Computed values

With r²SCAN+rVV10, from the Fermi surface, we obtain for Li$_2$Zn$_5$ in P6/mmm a mean plasma frequency of 6.66 eV.
Calculations on InMoS$_2$ in P$\bar{6}$m2 with r²SCAN+rVV10, from the Fermi surface yield a mean plasma frequency of 5.43 eV.
With r²SCAN, from the Fermi surface, we obtain for tetragonal BaNi$_2$P$_4$ a mean plasma frequency of 3.59 eV.
Calculations on YFeCo in Imma with r²SCAN, from the Fermi surface yield a mean plasma frequency of 3.44 eV.
With r²SCAN+rVV10, from the Fermi surface, we obtain for NiPtTe$_2$ in R3m a mean plasma frequency of 4.82 eV.
With r²SCAN, from the Fermi surface, we obtain for CaCu$_2$O$_3$ in Pmmn a mean plasma frequency of 3.87 eV.
Calculations on H$_3$Hf$_4$ in R$\bar{3}$m with r²SCAN, from the Fermi surface yield a mean plasma frequency of 3.37 eV.
Calculations on AlSiY in Cmcm with r²SCAN, from the Fermi surface yield a mean plasma frequency of 4.30 eV.
Calculations on Ba$_2$Ge$_3$Te in P2$_1$/m with PBEsol, from the Fermi surface yield a mean plasma frequency of 3.37 eV.
With r²SCAN+rVV10, from the Fermi surface, we obtain for B$_2$IrPrRh$_2$ in P6/mmm a mean plasma frequency of 4.78 eV.
With r²SCAN+rVV10, from the Fermi surface, we obtain for Zr3O in P6322 a mean plasma frequency of 2.42 eV.
With r²SCAN, from the Fermi surface, we obtain for γ′-Fe$_3$NNi a mean plasma frequency of 3.66 eV.